crystal & space group & case & theory & remark & result \\
\hline
MoNb3CrN5 & #44 & - & SevenNet-l3i5 (machine-learned potential) & - & volume 11 Å3/atom \\
FeRhCu & #129 & keeping the FeRhPd lattice & GGA-PBEsol & - & average nearest-neighbour interatomic distance 2.625 Å; average Cu-site bond length (12 nearest neighbors) 2.640 Å \\
AsOF & #4 & ε_biax = +1% in the (010) plane & HSE06+D3(BJ) & - & calculated electronic band gap 5.1 eV \\
LiCa2AgCl6 & #146 & external pressure of 1 GPa & LAK & - & strong-absorption edge at α = 10 × 10⁴ cm⁻¹ 5.846 eV; reflectance (589 nm) 7.839 %; refractive index at 589 nm 1.778; extinction coefficient κ (λ = 589 nm) 0.000; refractive index at 193 nm 2.136; extinction coefficient κ (λ = 193 nm) 0.334 \\
rutile WO2 & - & external pressure of 3 GPa & HSE & - & calculated electronic band gap 0.0 eV \\
ThPb & #141 & - & HSE & doubtful: it includes the strain energy of another functional's geometry & structural energy difference relative to the P4/mmm form 48.31 meV atom⁻¹ \\
C16H12N8Se2 & #2 & external pressure of 4.5 GPa & SOGGA & doubtful & average electron effective mass 3.59 m_e \\
Sc4TeSe5 & C2 & - & r²SCAN & - & calculated electronic band gap 1.2 eV \\
Au6CuAl2 & C2/m & - & MACE-MPA-0 (machine-learned potential) & - & lowest zone-centre optic mode frequency (negative when imaginary) 35.66 cm-1 \\
Ti3RuCoCu & #139 & I4/mmm chemical order, 100% hetero-pairs & MS-PBEl & - & density of states N(E) averaged over approximately EF ± 0.4 eV 0.760 states/eV per atom; near-EF spin polarization 18.48 %; maximum spin magnetic moment on a single atom 1.223 μ_B \\
AuCuNiSn & Ama2 & - & PET-OMat-S (machine-learned potential) & - & K0 122 GPa \\
BaCa2Ag2Ga2 & #166 & - & GGA-PBEsol & - & volume 27 Å3/atom \\